First-principles data

Calculations on an O atom (neighbours Zn at 2.04 Å (which has 4 O), In at 2.08 Å (4 O), In at 2.29 Å (6 O), In at 2.45 Å (5 O); 2.83 Å from the defect) at an O vacancy holding one H (charge +1; as H on metal; the missing O was bonded to 1 In and 2 Zn; nearest metals Zn at 2.0 Å, In at 2.1 Å, Zn at 2.3 Å, Ga at 2.8 Å and Ga at 3.0 Å) in amorphous InGaZnO4 with r²SCAN (remark: not checked against measurements; a learned potential made the glass; without the cell's charged background, about 0.2 eV higher per unit of positive charge; with the core hole its sign may differ) yield an initial-state chemical shift of the O 1s binding energy from its mean in the defect-free film of 0.08 eV and an initial-state O 1s core-level binding energy shift relative to the same atom in the defect-free structure of 0.40 eV.